monoclinic HfO2 in P21/c, S on O's site next to interstitial H, on the O site with 3 Hf neighbours at a mean 2.08 Å, net spin 1 μB at charge +2 and 0 μB at charge +1 by HSE06 (remark: it has rearranged away from the named sites; one charge is never the lowest (negative U); the host also self-traps holes; such barriers missed their lab check, and real ones can be far lower) -> classical hole-capture energy barrier from the crossing of the configuration-coordinate curves, initial charge +1 0.02 eV, Marcus activation energy for hole capture by the defect in charge state +1 0.00 eV
wurtzite ZnO in P63mc, F on O's site next to a vacancy of Zn, net spin 1 μB at charge 0 and 0 μB at charge -1 by HISS (remark: such barriers missed their lab check, and real ones can be far lower) -> classical electron capture barrier at charge 0 from the configuration coordinate diagram 0.24 eV, Marcus barrier for electron capture in charge state 0 0.35 eV, Marcus activation energy for hole capture by the defect in charge state -1 0.02 eV
α-quartz silicon dioxide in P3_221, #154, P_{Si}–B_{Si} pair, total spin moment of 0 μB in the 0 charge state and 1 μB in the -1 charge state, with a metastable structure in the 0 charge state by r2SCAN (remark: one charge is never the lowest (negative U); such barriers missed their lab check, and real ones can be far lower) -> classical hole-capture energy barrier from the crossing of the configuration-coordinate curves, initial charge -1 1.65 eV
boron nitride in F-43m, #216, B_{N} center, spin-polarized, total moment 1 μB at charge state +1 and 2 μB at charge state 0 by HISS (remark: the spin is unsure; a lower electronic state was found; from an extrapolated curve; such barriers missed their lab check, and real ones can be far lower) -> classical electron capture barrier at charge +1 from the configuration coordinate diagram 2.14 eV
wurtzite gallium(III) nitride in P6_3mc, #186, F_{i}–Fe_{Ga} pair, spin-polarized, total moment 4 μB at charge state 0 and 5 μB at charge state -1 by DD-r2SCAN (remark: the same atoms are lower as another defect; such barriers missed their lab check, and real ones can be far lower) -> classical electron capture barrier at charge 0 from the configuration coordinate diagram 1.20 eV, Marcus barrier for electron capture in charge state 0 1.68 eV, Marcus activation energy for hole capture by the defect in charge state -1 0.08 eV
C-type yttrium(III) oxide, Fe_{Y} center, Y site surrounded by 6 O atoms averaging 2.28 Å away, m_tot(q = +2) = 3 μB, m_tot(q = +1) = 4 μB by r2SCAN (remark: a lower electronic state was found; the carrier changes its orbital on the way; the host also self-traps holes; such barriers missed their lab check, and real ones can be far lower) -> classical hole-capture energy barrier from the crossing of the configuration-coordinate curves, initial charge +1 0.08 eV
alpha-aluminium oxide in R-3c, #167, H_{i}–Ga_{Al} pair, total spin moment of 1 μB in the -2 charge state and 0 μB in the -3 charge state, with a metastable structure in the -2 charge state by r2SCAN (remark: it has rearranged away from the named sites; the pair isn't bound at some charges; such barriers missed their lab check, and real ones can be far lower) -> classical electron capture barrier at charge -2 from the configuration coordinate diagram 0.17 eV, Marcus barrier for electron capture in charge state -2 0.15 eV
4H-silicon carbide, Mg_{Si}–Mg_{Si} pair, hexagonal and quasi-cubic Si sites, net spin 3 μB at charge -1 and 2 μB at charge -2, metastable configuration at charge -2 by HISS (remark: the spin is unsure; the pair isn't bound at some charges; from an extrapolated curve; such barriers missed their lab check, and real ones can be far lower) -> classical electron capture barrier at charge -1 from the configuration coordinate diagram 1.43 eV, classical hole-capture energy barrier from the crossing of the configuration-coordinate curves, initial charge -2 0.55 eV
monoclinic zirconium oxide, Fe_{Zr} center, spin-polarized, total moment 4 μB at charge state 0 and 5 μB at charge state -1 by r2SCAN (remark: the spin is unsure; from an extrapolated curve; such barriers missed their lab check, and real ones can be far lower) -> classical electron capture barrier at charge 0 from the configuration coordinate diagram 1.02 eV, Marcus barrier for electron capture in charge state 0 1.49 eV
hexagonal lanthanum(III) oxide in P-3m1, #164, Fe_{La} center, total spin moment of 6 μB in the +3 charge state and 7 μB in the +2 charge state, with a metastable structure in the +3 charge state by r2SCAN (remark: the same atoms are lower as another defect; may be a broken-symmetry spin state; the spin is unsure; a lower electronic state was found; such barriers missed their lab check, and real ones can be far lower) -> classical electron capture barrier at charge +3 from the configuration coordinate diagram 1.56 eV
rutile stannic oxide, Mg_{Sn} center, spin-polarized, total moment 3 μB at charge state +1 and 2 μB at charge state 0 by HSE06 (remark: the same atoms are lower as another defect; the spin is unsure; such barriers missed their lab check, and real ones can be far lower) -> classical hole-capture energy barrier from the crossing of the configuration-coordinate curves, initial charge 0 0.09 eV
2H-aluminum nitride, W_{Al} center, spin-polarized, total moment 2 μB at charge state +1 and 3 μB at charge state 0 by DD-r2SCAN (remark: the spin is unsure; the carrier changes its orbital on the way; from an extrapolated curve; such barriers missed their lab check, and real ones can be far lower) -> classical electron capture barrier at charge +1 from the configuration coordinate diagram 0.60 eV
bixbyite indium sesquioxide, H_{i}–N_{O} pair, total spin moment of 1 μB in the +3 charge state and 0 μB in the +2 charge state, with a metastable structure in the +3 charge state by HSE06 (remark: it has rearranged away from the named sites; one charge is never the lowest (negative U); the pair isn't bound at some charges; one vibration describes it poorly; the host also self-traps holes; such barriers missed their lab check, and real ones can be far lower) -> classical hole-capture energy barrier from the crossing of the configuration-coordinate curves, initial charge +2 0.10 eV, Marcus activation energy for hole capture by the defect in charge state +2 0.09 eV
HZO in Pc, #7, N_{i} center, spin-polarized, total moment 1 μB at charge state -2 and 0 μB at charge state -3 by r2SCAN (remark: one charge is never the lowest (negative U); the same atoms are lower as another defect; such barriers missed their lab check, and real ones can be far lower) -> classical electron capture barrier at charge -2 from the configuration coordinate diagram 0.13 eV, Marcus barrier for electron capture in charge state -2 0.16 eV
beta-silicon nitride, H_{i}–V_{N} pair, on N bonded to 3 Si at 1.74 Å on average, magnetization 1 μB per cell at charge -1 and 0 μB per cell at charge -2, not the lowest-energy form at charge -2 by HISS (remark: one charge is never the lowest (negative U); such barriers missed their lab check, and real ones can be far lower) -> classical electron capture barrier at charge -1 from the configuration coordinate diagram 0.15 eV, Marcus barrier for electron capture in charge state -1 0.14 eV, Marcus activation energy for hole capture by the defect in charge state -2 2.46 eV
β-Ga2O3 in C2/m, Hf on Ga's site next to a vacancy of Ga, on the Ga site with 4 O neighbours at a mean 1.84 Å and the Ga site with 4 O neighbours at a mean 1.84 Å, net spin 2 μB at charge +2 and 1 μB at charge +1 by HSE06 (remark: one charge is never the lowest (negative U); the pair isn't bound at some charges; the carrier changes its orbital on the way; one vibration describes it poorly; from an extrapolated curve; such barriers missed their lab check, and real ones can be far lower) -> classical electron capture barrier at charge +2 from the configuration coordinate diagram 0.03 eV